Calculated properties

a (11-20)-oriented rhombohedral CdHg4SeTe4 surface (No. 160) (9.1 Å thick) was studied in DFT (PBEsol), where its γ_surf equals 0.17 J/m^2.
CuBr2 (C2/m) (under -0.8% of biaxial strain in the (001) plane) was studied in r²SCAN+D3(BJ), where its density of states N(E) averaged over approximately E_F ± 0.4 eV equals 0.606 states/eV per atom.
a (110)-oriented tetragonal HfSiO4 surface (No. 141) (7.0 Å thick) was studied in r2SCAN meta-GGA, where its VBM depth below vacuum equals 8.18 eV.
A sheet of WMoSe3Te (P2/m) (1 layer) was studied in HSE06@PBE (remark: doubtful), where its CBM depth below vacuum equals 3.07 eV.